DFT results

Q: What does DFT (r2SCAN) give for the Si adatom on Si-terminated C49 ZrSi2(130) (ideal cut, lowest-energy termination) (remark: not checked against measurements; a lower path may exist; this ideal face wouldn't be stable in equilibrium)?
A: The hop-rate prefactor along [001] (Vineyard, harmonic approximation) is 29 THz and the modulus of the imaginary normal-mode frequency at the saddle-point configuration, jump along [001] is 1.2 THz.